Simulation summary

formula; system; functional; remark; result
non-crystalline InGaZnO4; "O atom (bonded to 1 Ga and 2 Zn; to 1 Ga and 3 Zn without the defect; 2.64 Å from the defect) at an O vacancy holding one H (charge +1; as H on metal; the missing O was bonded to 1 In, 1 Ga and 1 Zn; nearest metals Ga at 1.8 Å, Zn at 2.1 Å, In at 2.4 Å, Zn at 3.0 Å and Ga at 3.5 Å)"; HSE06 on r²SCAN geometries; "such values missed their lab check; a learned potential made the glass; includes a lasting rearrangement of the glass"; quadrupole coupling C_Q of ¹⁷O 3.96 MHz
amorphous SiO2 film surface with an areal OH density of 4.1/nm²; "reaction [C4H10O2Si]H* + MoO2Cl2 → [C4H10O2Si]MoO2Cl* + HCl at a full inhibitor layer of butyltrihydroxysilane (bound by Si(nBu)(OH)3 + H* → SiC4H11O2* + H2O; 2.8 per nm²), 1.45 nm² of surface per supercell"; r²SCAN+rVV10; "not checked against measurements; one patch of a glass that a learned potential made; the slab has a lower form"; "transition-state energy (relative to the separated reactants) -0.31 eV; activation barrier (from the adsorbed state) 0.75 eV; reaction energy (from the separated reactants to the adsorbed products) -0.48 eV; reaction energy (from the separated reactants to the separated products) -0.17 eV"